Simulation summary

formula & space group & functional & remark & polycrystalline transverse sound velocity [km/s] & elastic-constant Debye temperature T_D [K] \\
\hline
K2Li4SbAs & Pmm2 & AM05 & - & 2.181 & 244.5 \\
Mo2RhNi & Pmmm & PBEsol & - & 3.471 & 484.2 \\
Ta2Mo4RuIr & Pmmm & HSE06 & - & 2.943 & 392.3 \\
La2PtSi & P2_1/m & r2SCAN & - & 1.672 & 188.8 \\
LaIrRhO6 & P312 & MACE-MPA-0 (machine-learned potential) & not the ground state & 2.444 & 341.0 \\
Co2PdPtNi5 & Cm & EAM (force field) & - & 2.381 & 351.0 \\
SnC5Si2 & I-4 & PBEsol & - & 6.001 & 908.9 \\
AlGa3O4 & C2 & MACE-MPA-0 (machine-learned potential) & - & 2.970 & 416.1 \\
ordered Ta0.25Nb0.75P & Cm & PET-OMAD-S (machine-learned potential) & - & 3.510 & 471.6 \\
Ti3MoAlCo & Amm2 & EAM (force field) & - & 2.447 & 324.3 \\
Pu4As3P & Pm-3m & SevenNet-0 (machine-learned potential) & - & 1.770 & 202.4 \\
Si3Ge2C3 & C2 & r2SCAN & - & 5.580 & 774.0 \\
HfZrAl & P6_3/mmc & PBEsol & - & 2.680 & 329.3 \\
Ta2Pd4Ag2Hg & Cm & PET-OMAD-S (machine-learned potential) & - & 2.105 & 280.2 \\
Nb2Co3Zn2 & R-3m & PBEsol & - & 2.249 & 316.0 \\
Ta3W3SiGe2 & P-6 & PET-OMat-S (machine-learned potential) & - & 2.700 & 355.8 \\
BaMgS2 & Pnma & PBEsol & - & 2.297 & 258.4 \\
ordered Mg0.25Cd1.75Si & P-43m & PET-OMAD-S (machine-learned potential) & - & 1.736 & 210.0 \\
Hf3TiRh4Si4 & Pm & PET-OMat-S (machine-learned potential) & - & 2.930 & 390.4 \\
Nb2MoSiGe & Pmc2_1 & r2SCAN & - & 3.804 & 502.1 \\
Sr3CaZn4O8 & Pm & MACE-MPA-0 (machine-learned potential) & - & 3.076 & 423.5 \\
MgCdSn2O6 & R3 & r2SCAN & - & 3.215 & 466.1 \\
Sr2ZnPAs & Cmc2_1 & r2SCAN & - & 2.595 & 288.6 \\
Ba4SrMg3Si4 & Pm & MACE-MPA-0 (machine-learned potential) & - & 2.222 & 237.2 \\
BaCa4Te2Se3 & Cm & PET-OMAD-S (machine-learned potential) & - & 2.404 & 256.6 \\
Sb2OS2 & Cmc2_1 & WC & doubtful: it relaxed to a cell whose proportions differ from the given one's by over 8% & 2.069 & 250.4 \\
WNi3Pt3Cu5 & Cm & EAM (force field) & doubtful: it relaxed to a cell whose proportions differ from the given one's by over 8% & 1.684 & 245.3 \\
GaAl3Sb2As2 & Amm2 & r2SCAN & - & 2.967 & 331.1 \\
Ga4As2PBi & P-42m & GFN1-xTB (tight binding) & - & 2.133 & 237.2 \\
TaTiMoPt & I4/mmm & PET-OMAD-S (machine-learned potential) & - & 2.337 & 311.0 \\
SrCaTa2N2O4 & Pm & PBEsol & - & 3.442 & 486.9 \\
CsRbNaAs & P63mc & PBEsol & - & 1.462 & 145.1 \\